First-principles data

We ran r²SCAN on a Zn atom (bonded to 4 O; 3.81 Å from the defect) at an O vacancy holding one H (charge -1; as H on metal; the missing O was bonded to 1 In, 1 Ga and 1 Zn; nearest metals In at 1.5 Å, Ga at 1.6 Å, Ga at 2.6 Å, Ga at 3.5 Å and Ga at 3.6 Å) in InGaZnO4 with an amorphous structure (remark: such values missed their lab check; a learned potential made the glass; the structure isn't a minimum in HSE06; metals trap two of the electrons, and in HSE06 such forms are almost never as stable as charge +1) and found that its C_Q(⁶⁷Zn) is -27.8 MHz and its EFG asymmetry parameter η is 0.24.
We ran LC-ωPBE-D3(BJ)/SMD//B3LYP-D4 on the aqueous cleavage of the Si-Si bond of Si(AsH2)(SiH3)(OH)-SiH3 (a cluster model of silicon with arsenic) by water (+3 explicit H2O, pure H2O, direct, no adduct) (remark: this method missed its lab check; in ωB97M-V/SMD it lies below a neighboring minimum, so is no barrier from that side) and found that its Gibbs energy ΔG at 25 °C of transition state 2 (3 hydrogen transfers) referenced to infinitely separated reactants is 101.3 kJ mol⁻¹.
When the nitrogen–oxygen complex (N(Si)–O(i)) in diamond cubic silicon (ground-state configuration in each charge state) is calculated with r²SCAN, the relaxation volume in charge state +1 with the Fermi level at the valence band maximum is -14.8 Å³, the relaxation volume ΔV_rel of the +1 charge state, Fermi energy at the conduction band edge is -17.6 Å³, the minimum dE_f/dε over defect orientations for biaxial tensile strain in the (001) plane, q = +1, E_F at the VBM is 104 meV/%, the upper bound over defect orientations of the formation energy change per unit tensile biaxial strain in the (001) plane, charge +1, Fermi level at VBM is 118 meV/%, the rate of change of the formation energy with uniaxial-stress tensile strain along [110], q = +1, Fermi energy at the valence band edge, lowest value over orientations is 8 meV/% and the maximum strain derivative of the defect formation energy over orientations, uniaxial tension along [110], charge state +1, Fermi level at the VBM is 103 meV/%.
When the appearance of Os⁺ from gas-phase OsI under electron impact (co-products: I + 2 e⁻) is calculated with ωB97M-V//ωB97X-D3(BJ) (remark: not checked against measurements), the reaction threshold energy from thermochemistry at 0 K is 10.86 eV.
We ran r2SCAN ΔSCF on r2SCAN+rVV10 geometries on a C atom (bonded to 3 H and Si; one of 3 alike) of intact adsorbed SiMe3(NEt2) on dried a-SiO2 with strained, exposed Si atoms and 1.4 free OH groups per nm² (coverage 0.69 × 10¹⁴ cm⁻²) (remark: not checked against measurements; one small patch, and a learned potential made the glass; the surface is metastable, as it has a lower form) and found that its core-level C 1s binding-energy shift (relative to C bonded to 3 H and Si in gaseous SiMe3(NEt2)) is 0.91 eV, its initial-state part of the C 1s shift (relative to C bonded to 3 H and Si in gaseous SiMe3(NEt2)) is 1.60 eV and its final-state (screening) part of the C 1s shift (relative to C bonded to 3 H and Si in gaseous SiMe3(NEt2)) is -0.69 eV.
When pentatungsten trisilicide [I4/mcm] (r2SCAN lattice parameters and atomic positions) is calculated with r2SCAN + Boltzmann transport with a constant relaxation time (remark: this method missed its lab check on Hall coefficients for a constant mean free path; a component's sign depends on the scattering that is assumed), the ordinary R_H at 295 K (H ∥ a, low-field limit, negative if electron-like) is -2.73 ×10⁻¹⁰ m³/C, the ordinary Hall coefficient R_0 in the low-field limit (T = 295 K, H ∥ c, negative for electrons) is 0.993 ×10⁻¹⁰ m³/C and the ordinary R_H at 295 K (low-field limit, directional average, negative if electron-like) is -1.49 ×10⁻¹⁰ m³/C.
When SiMe3(NMe2) adsorbed on Ru(0001), with a quarter layer of O in hcp hollows (2×2) (molecular adsorbate, areal density 0.99 nm⁻²) is calculated with r2SCAN+rVV10, the d_min(H_ads-Ru_surf) is 2.05 Å, the largest Δr(Si–N) upon adsorption is 0.052 Å, the largest Δr(C–H) upon adsorption is 0.030 Å and the largest Δr(C–N) upon adsorption is 0.019 Å.
When one K atom on a free-standing pristine SnS2 monolayer with the octahedral 1T structure (at the first-order saddle point of the penetration path) is calculated with r2SCAN+rVV10, the d_⊥ from the sheet mid-plane is 0.11 Å, the K Bader charge is 0.77 e, the shortest K–S interatomic distance is 2.91 Å, the shortest K–Sn interatomic distance is 3.15 Å and the deformation energy, E_def, of the 2D sheet is 4.56 eV.
We ran HSE06 + Boltzmann transport with a constant mean free path on Sc2BC2 [I4/mmm] (r2SCAN lattice parameters and atomic positions) (remark: the same calculation in r2SCAN missed its lab check; a component's sign depends on the scattering that is assumed) and found that its ordinary R_H at 295 K (H ∥ a, low-field limit, negative if electron-like) is 0.480 ×10⁻¹⁰ m³/C, its ordinary Hall coefficient R_0 in the low-field limit (T = 295 K, H ∥ c, negative for electrons) is -1.41 ×10⁻¹⁰ m³/C and its ordinary R_H at 295 K (low-field limit, directional average, negative if electron-like) is -0.149 ×10⁻¹⁰ m³/C.
We ran rev-vdW-DF2//r2SCAN+rVV10 on tricarbonyl(cycloheptatriene)molybdenum adsorbed on a full inhibitor layer of (dimethylamino)trimethylsilane (bound by SiMe3(NMe2) → SiC5H14N* + ½ H2; 2.0 per nm²) on clean tungsten (110) surface (simulation cell cross-section 1.48 nm²) (remark: not checked against measurements) and found that its molecular E_ads, negative for exothermic adsorption is -0.54 eV.
When oxygen hopping between interstitial positions in ScAl [Pm-3m] is calculated with r2SCAN+rVV10 + harmonic transition-state theory on rescaled r2SCAN geometries and vibrations (remark: not checked against measurements), the log₁₀ D (D in m²/s) at 100 °C is -38.1, the log₁₀ D (D in m²/s) at 400 °C is -23.9, the log₁₀ D (D in m²/s) at 800 °C is -17.3, the diffusion E_a (local Arrhenius slope, 400 °C) is 2.35 eV and the log10 D_0 (D_0 in m²/s, T = 400 °C) is -6.3.
When the loss of one H atom from adsorbed CH3CHOH to the Mo(110) surface, leaving CH2CHOH* and H* is calculated with RPBE//rev-vdW-DF2 (remark: not checked against measurements), the reaction energy with each species adsorbed separately is -0.37 eV.